PBEsol gives monoclinic TiTa2Nb3N6 (space group Cm) a unit-cell edge length a of 16.06 angstrom, a unit-cell parameter b of 3.073 angstrom, a c-axis lattice parameter of 5.319 angstrom, a mass density of 10.34 g/cm^3, an avg. NN distance rNN of 2.144 angstrom and a β (conventional cell) of 109.0 deg. PBE predicts that tetragonal Pb2ZrSnO6 (space group I4mm) (+0.5% (001) biaxial strain) has a unit-cell edge length a of 5.918 angstrom, a c-axis lattice parameter of 8.368 angstrom, a mass density of 8.164 g/cm^3, an avg. NN distance rNN of 2.167 angstrom, a d_min(Pb–first shell) of 2.607 angstrom and a longest Pb bond length in the first coordination shell of 2.608 angstrom. PBE gives monoclinic PtNiGeSi (space group P21) (uniaxial [100] strain of -2.25%) a unit-cell edge length a of 4.835 angstrom, a unit-cell parameter b of 4.627 angstrom, a c-axis lattice parameter of 5.241 angstrom, a mass density of 10.20 g/cm^3, an avg. NN distance rNN of 2.419 angstrom and a d_min(Ni–first shell) of 2.408 angstrom. PBE gives orthorhombic Pb2BiNbO6 (space group Amm2) (uniaxial [001] strain of +1%) a unit-cell edge length a of 8.055 angstrom, a unit-cell parameter b of 6.385 angstrom, a c-axis lattice parameter of 7.092 angstrom, a mass density of 7.397 g/cm^3, an avg. NN distance rNN of 2.068 angstrom and a d_min(Nb–first shell) of 1.827 angstrom.